DFT-r2SCAN predicts that TbRuGe (Pnma, no. 62) has an average interband contribution to Im(ε) in the 800–2500 nm range of 27.
DFT-r2SCAN gives RhIrAl2 (P4/mmm, no. 123) an average interband contribution to Im(ε) in the 800–2500 nm range of 24.
DFT-r2SCAN predicts that Mg2Au6Sn (C2/m) has an average interband contribution to Im(ε) in the 800–2500 nm range of 57.
DFT-r2SCAN gives SrRuSn4 (I4/mcm) an average interband contribution to Im(ε) in the 800–2500 nm range of 23.
DFT-r2SCAN predicts that LaRuPF (P4/nmm, no. 129) has an average interband contribution to Im(ε) in the 800–2500 nm range of 5.9.
DFT-r2SCAN gives Ca2IrPdP2 (Pmc21, no. 26) an average interband contribution to Im(ε) in the 800–2500 nm range of 14.
DFT-r2SCAN predicts that Ni2RhSb6 (P-31m, no. 162) has an average interband contribution to Im(ε) in the 800–2500 nm range of 27.
DFT-r2SCAN gives LiBaGe2 (Pnma, no. 62) an average interband contribution to Im(ε) in the 800–2500 nm range of 6.5.
DFT-r2SCAN predicts that YMgB4 (Pbam, no. 55) has an average interband contribution to Im(ε) in the 800–2500 nm range of 11.
r²SCAN+rVV10 predicts that BaLaIr (R-3m, no. 166) has an average interband contribution to Im(ε) in the 800–2500 nm range of 22.
DFT-r2SCAN gives fluorite-type SmH2 an average interband contribution to Im(ε) in the 800–2500 nm range of 0.00.
DFT-r2SCAN gives Ti4Rh3Zn (P4/mmm) an average interband contribution to Im(ε) in the 800–2500 nm range of 39.